Computed values

| Compound | Symmetry | Case | Functional | Remark | Result |
|---|---|---|---|---|---|
| bare Ru(0001) versus methylated amorphous SiO₂ (SiOCH model) with 2.8 Si-CH₃ per nm² and 1.4 OH per nm² | - | initial uptake of tricarbonyl(trimethylenemethane)ruthenium after the inhibitor trimethylamine (100 Pa; a full layer wherever it stays), precursor gas at 10 Pa | transition-state theory on optB88-vdW//r2SCAN+rVV10 (no better than guessing on published processes) | r2SCAN+rVV10 missed its lab check on sticking probabilities; first steps on ideal surfaces, not a film's selectivity; one patch of a glass that a learned potential made; the slab may have a lower form; this approach missed its lab check on selectivity; uptake on Ru(0001) is rough; uptake on SiOCH may be too low | log10 of the uptake selectivity for Ru(0001) over SiOCH (ratio of rates) at 150 °C -5.1 |
| elementary step BH₂OC(CF₃)(CHC(CF₃)(O))* → BH₂* + hfac* over Rh(211) | - | hfac: hexafluoroacetylacetonate | harmonic transition-state theory on RPBE//rev-vdW-DF2 | - | log10(kf/s⁻¹) at 200 °C 3.0; log10(kf/s⁻¹) at 300 °C 4.8; log10(kf/s⁻¹) at 400 °C 6.0; log10 of the reverse rate constant in s⁻¹ at 300 °C, per site at unit coverages 4.6; log10 of the reaction probability per gas-surface collision at 300 °C -7.7 |
| Al(C₂H₅)₃ on the Al/Ni-terminated (110) surface of NiAl at an initial CO coverage of 6.4 nm⁻² | - | supercell area of 0.94 nm² | r2SCAN+rVV10//rev-vdW-DF2 | the same calculation in rev-vdW-DF2 missed its lab check on clean surfaces; it binds differently on the clean surface | coverage-induced change in adsorption energy from the clean surface (positive if weaker) 0.50 eV |
| (101)-oriented α-cristobalite SiO₂ with 4.9 single surface silanol groups per square nanometer | - | etch step (*O)3Hf(OH) + HF(g) + H2O(g) → (*O)3HfF + H2O(g) + H2O(g) (HF replacing OH, with H2O as the proton's relay; Hf in place of the reacting Si atom), cell area 1.63 nm² | HSE06-D3(BJ)//r2SCAN+rVV10 | - | computed Eg of the thin slab before reaction, surface states included 7.62 eV; vacuum-aligned HOMO level of the starting slab -9.07 eV; lowest unoccupied level of the slab relative to the vacuum level before reaction -1.45 eV; computed electronic gap of the thin product slab (surface states included, no gas-phase products present) 7.66 eV; slab HOMO energy vs. vacuum after reaction, with any gas-phase product removed -9.10 eV; lowest unoccupied energy level of the slab relative to vacuum after the reaction step and removal of any gaseous product -1.44 eV |
| amorphous Ta₂O₅ with 4.7 OH/nm² | - | reaction O-H* + Ru(EtCp)2 → O-Ru(EtCp)* + EtCpH (Ru(EtCp)2 = bis(ethylcyclopentadienyl)ruthenium), surface cell area 1.27 nm², p = 10 Pa | transition-state theory on rev-vdW-DF2//r2SCAN+rVV10 | this method missed its lab check on sticking probabilities; one patch of a glass that a learned potential made; the slab has a lower form | activation energy of the reaction from the adsorbed state, from the local Arrhenius slope at 250 °C 1.44 eV; log10 k_fwd (k_fwd in s⁻¹, adsorbed reactant) at 250 °C -2.3; log10 kr (reverse reaction, kr in s⁻¹) at 250 °C 11.2; log10 of the reactive uptake coefficient at 250 °C -9.8 |
| W (110), bare | - | MoCl5 adsorbed on a full inhibitor layer of methanethiol (bound by MeSH → CH3S* + ½ H2; 8.1 per nm²), less one molecule per cell,, surface cell area 1.48 nm² | optB88-vdW//r2SCAN+rVV10 | not checked against measurements; the adsorbed precursor is ionized, so this holds only at about one per cell; the reference layer relaxed to a lower form | E_ads of the molecule (negative = bound) -2.20 eV |
| hexagonal Laves phase MgIr₂ | - | after r2SCAN structural relaxation | r2SCAN | - | ρ₀λ product along a (constant mean free path approximation) 10.7 ×10⁻¹⁶ Ω m²; ρ₀λ product along c (constant mean free path approximation) 11.4 ×10⁻¹⁶ Ω m²; resistivity × mean free path (constant MFP, based on direction-averaged conductivity) 10.9 ×10⁻¹⁶ Ω m² |
| cerium-doped tetragonal-phase Hf₀.₂₅Zr₀.₇₅O₂ (P42/nmc), doping level 3.12% of cation sites | - | cell and ions relaxed to zero stress, single Zr₂₄Hf₇CeO₆₄ SQS cell | HSE06 | the same calculation in r2SCAN+rVV10 missed its lab check | average clamped static dielectric constant 56.9; smallest principal static relative permittivity, strain-clamped 18.6; intermediate principal static κ at fixed strain 75.2; largest principal static dielectric constant at fixed strain 77.0 |
| AlF adlayer on Al-terminated Al₃Ta(110) | - | supercell area of 1.4 nm² | optB88-vdW//rev-vdW-DF2 | not checked against measurements; at best metastable in rev-vdW-DF2; lies above a mixture of thinner and denser layers in rev-vdW-DF2 | mean adsorption energy per adsorbate at 6.5 per nm² (negative values mean binding) -1.73 eV |
| gas-phase DEA channel Rh(CO)₂(NO) + e⁻ → Rh(CO)(NO)⁻ + CO | - | - | CCSD(T)//ωB97X-D3(BJ) | not checked against measurements; some of this molecule's thresholds have a large triples correction | thermodynamic threshold energy at 0 K 0.11 eV |
| hexafluorobutadiene adsorbed on bare RuAl(110) | - | coverage 1.00 per nm², reacted: split into 3 × F (on Al and Ru) and C4F3 (on Al and Ru), 3 C-F bonds opened | rev-vdW-DF2 | the same calculation in r2SCAN+rVV10 missed its lab check; other products may be lower | E_ads for reactive adsorption from the gas phase (negative if exothermic) -5.56 eV |
| single Al adatom on Al(111) with 25% of the surface-layer atoms replaced by Ge | - | - | r2SCAN+rVV10 | not checked against measurements; the added element's arrangement is assumed | minimum activation energy for surface diffusion by hopping 0.093 eV; adatom–surface atom exchange barrier, Eex 0.196 eV |
| SnNbS2 | P63/mmc | r2SCAN structure | PBEsol | - | ρ₀λ product along a (constant mean free path approximation) 19.2 ×10⁻¹⁶ Ω m²; ρ₀λ product along c (constant mean free path approximation) 70.4 ×10⁻¹⁶ Ω m²; resistivity × mean free path (constant MFP, based on direction-averaged conductivity) 25.4 ×10⁻¹⁶ Ω m² |
| layered hexagonal (held flat) Al0.75Sc0.25N with Mg on 12.5% of the cation sites and compensating vacancies on 4.17% of the N sites | - | stress-free, one quasi-random Al30Sc12Mg6N46 cell | HSE06 on r2SCAN+rVV10 geometries | not checked against measurements | ΔE relative to wurtzite 45.9 meV per formula unit |
| the gas-phase reaction Zr(NMe2)4(AsH3) → Zr(NMe2)4 + AsH3 | - | - | ωB97M(2)//PBE0-D3(BJ) | not checked against measurements; a ligand is only loosely held | BDE at 298 K 13.0 kJ mol⁻¹ |
| SrAu₂Ge₂ | I4/mmm, #139 | after r2SCAN structural relaxation | LAK | - | average Fermi velocity 9.88 ×10⁵ m/s |
| InGaZnO4 | P2/m | vacancy of In next to a vacancy of O, with its cations ordered, on the In site with 6 O neighbours at a mean 2.19 Å and the O site with 3 In + 1 Zn neighbours at a mean 2.12 Å, net spin 1 μB at charge 0 and 0 μB at charge -1 | HISS | such values missed their lab check | E(q = 0, Req of q = -1) − E(q = 0, Req of q = 0) 1.27 eV; Huang–Rhys factor on the q = 0 potential energy surface, starting from the q = -1 structure 39; effective phonon energy ħΩ in charge state 0, along the 0/-1 configuration coordinate 28 meV; E(q = -1, Req of q = 0) − E(q = -1, Req of q = -1) 1.37 eV; Huang–Rhys factor on the q = -1 potential energy surface, starting from the q = 0 structure 37; effective phonon energy ħΩ in charge state -1, along the 0/-1 configuration coordinate 33 meV |
| non-crystalline In–Ga–Zn oxide with [In]:[Ga]:[Zn] = 4:2:3 | - | O atom (bonded to 3 In and 1 Ga; 3.55 Å from the defect) at interstitial H (charge -1; as H on metal; nearest metals In at 1.7 Å, In at 2.1 Å, Zn at 2.9 Å, Ga at 3.0 Å and In at 3.1 Å) | HSE06 on r2SCAN geometries | such values missed their lab check; a learned potential made the glass; usually not the lowest form at this charge | C_Q (e²qQ/h) of ¹⁷O 1.54 MHz |
| borophosphosilicate glass (BPSG) with 3 B and 2 P atoms per 14 Si atoms (Si₂₈B₆P₄O₇₅ cell) | - | reaction P-O + HF → P-F + H-O of one molecule with one P-O bond, for one 1.56 Å P–O bond chosen for a low-energy transition state, attacked P bonded to 4 O, leaving O bonded to 1 P and 1 Si with a bond angle of 147° | r2SCAN on r2SCAN+rVV10 geometries | the same calculation in r2SCAN+rVV10 missed its lab check on reaction energies; the glass is a bond-switching model | overall reaction energy from the free gas molecule and guest-free glass to the product (negative if downhill) -0.42 eV |
| rutile germania | P4₂/mnm, #136 | Ti_Ge defect, q = 0 | r2SCAN | - | O Bader charge (mean of 4 atoms, 1.9 Å from defect centre) -1.26 e; O Bader charge (mean of 2 atoms, 2.0 Å from defect centre) -1.26 e; Ge Bader charge (mean of 2 atoms, 2.9 Å from defect centre) 2.59 e; O Bader charge (mean of 4 atoms, 3.3 Å from defect centre) -1.29 e; O Bader charge (mean of 3 atoms, 3.4 Å from defect centre) -1.29 e; O Bader charge (mean of 2 atoms, 5.2 Å from defect centre) -1.29 e |
| a 4-atom Ag cluster on bare Si(100), with buckled dimers (p(2×2)) | - | unreacted with the surface | HSE06+D3(BJ)//r2SCAN+rVV10 | the same calculation in r2SCAN+rVV10 missed its lab check; may include a change of the surface itself | energy of the heaped or upright form less the flat-lying form 0.92 eV |
| gas-phase dissociative ionization e⁻ + FeCp(CO)2 → Fe(CO)2 + Cp⁺ + 2 e⁻ | - | - | r2SCAN-D4//ωB97X-D3(BJ) | not checked against measurements | thermodynamic threshold energy at 0 K 12.66 eV |
| gaseous AlHMe2 | - | name: hydridodimethylaluminium (DMAH) | PBE0-D3(BJ)//ωB97X-D3(BJ) | not checked against measurements; the ion is at best metastable | adiabatic electron affinity (EA_a) 0.11 eV; anion VDE 0.76 eV |
| Nb3B4 | Immm | r2SCAN structure, axes a < b < c | r2SCAN | - | ρ₀λ product along a (constant mean free path approximation) 8.76 ×10⁻¹⁶ Ω m²; product of bulk resistivity and electron mean free path for current along b, with constant mean free path 10.9 ×10⁻¹⁶ Ω m²; ρ₀λ product along c (constant mean free path approximation) 12.5 ×10⁻¹⁶ Ω m²; resistivity × mean free path (constant MFP, based on direction-averaged conductivity) 10.5 ×10⁻¹⁶ Ω m² |